DFT results

| formula | method | remark | forward barrier E_a,fwd, referenced to the adsorbed reactant [eV] |
|---|---|---|---|
| dissociation of adsorbed CH3C(CH3)C(CH3)CH3 into adsorbed CH3C(CH2)C(CH3)CH3 and H on Ru(0001) | RPBE//rev-vdW-DF2 | the reactant is unbound in this method, so this means little | 0.34 |
| breakdown of CCHCH(O)CCC already adsorbed on molybdenum (110) into CCCCHO* and CHC* | rev-vdW-DF2 | this method missed its lab check | 0.41 |